Computed values

Compound & Symmetry & Case & Theory & Remark & E_f [eV] \\
\hline
Ta4WC2N3 & No. 8 & V_Ta[0] center (next to 4 C and 2 N), 30-atom cell, from the pure elements & DFT-r2SCAN & - & 5.34 \\
Cs2InCrBr6 & Fm-3m & neutral O interstitial, 30-atom cell, from the pure elements & DFT-PBEsol & not the ground state & -0.13 \\
Ni2Sn3 & P63/mmc & neutral Sn vacancy (10-fold site), 30-atom cell, Sn-rich & r2SCAN+SOC & - & 1.45 \\
Sc6PtSn2 & P31m & neutral Sc vacancy (13-fold site), 27-atom cell, from the pure elements & MACE-MPA-0 (machine-learned potential) & - & 1.72 \\
indium tin molybdenum oxide (In2SnMoO8) & No. 65 & V_In[0] center, 24-atom cell, from the pure elements & DFT-r2SCAN & - & 9.31 \\
Ca-Au-Bi compound CaAuBi & No. 166 & V_Bi[0] center, 24-atom cell, from the pure elements & vdW-DF3-opt1 & doubtful: it includes the strain energy of another functional's geometry & 1.68 \\
Sc8C3NS3 & No. 166 & V_C[0] center, 30-atom cell, from the pure elements & r2SCAN+D3(BJ) & - & 2.45 \\
Hf2Ta2C3N & No. 47 & V_Ta[0] center, 32-atom cell, from the pure elements & mBEEF & doubtful: it includes the strain energy of another functional's geometry & 3.57 \\